Computed values

[r²SCAN + T-matrix and Boltzmann transport] ZnInGaO4 (space group R3m), Pt on Ga's site, ordered model, neutral, 1 unpaired electron, 1e20 defects/cm³, averaged over directions (remark: this method missed its lab check; leaves out scattering by the defect's spin or reorientation; the real, disordered material conducts heat much less well): lattice thermal conductivity at 300 K with a boundary scattering length of 20 nm = 4.59 W m⁻¹ K⁻¹, lattice thermal conductivity at 300 K with a boundary scattering length of 100 nm = 7.02 W m⁻¹ K⁻¹, lattice thermal conductivity at 300 K with a boundary scattering length of 1000 nm = 10.7 W m⁻¹ K⁻¹
[HSE06 (partly with r²SCAN force constants) + T-matrix and Boltzmann transport] monoclinic gallium oxide, manganese-for-gallium substitution, octahedrally coordinated Ga site, q = 0, 4 unpaired electrons, nd = 1e20 cm⁻³, cell setting with b < c < a (remark: the same calculation in r2SCAN missed its lab check; leaves out scattering by the defect's spin or reorientation): lattice contribution to the thermal conductivity parallel to a at 300 K = 11.8 W m⁻¹ K⁻¹, κph (∥ b, T = 300 K) = 18.9 W m⁻¹ K⁻¹, lattice thermal conductivity perpendicular to the ab plane at 300 K = 15.9 W m⁻¹ K⁻¹
[HSE06 (partly with r²SCAN force constants) + T-matrix and Boltzmann transport] β-silicon carbide, manganese interstitial, charge state +2, 5 unpaired electrons, free-carrier scattering neglected (remark: the same calculation in r2SCAN missed its lab check on dopants that give free carriers; the defect's scattering is probably a little low; leaves out scattering by the defect's spin or reorientation; may not be converged in the phonon mesh; rough, as it's largely extrapolated to long waves): 300 K lattice thermal conductivity at a defect density of 1E21 cm-3 = 91.3 W m⁻¹ K⁻¹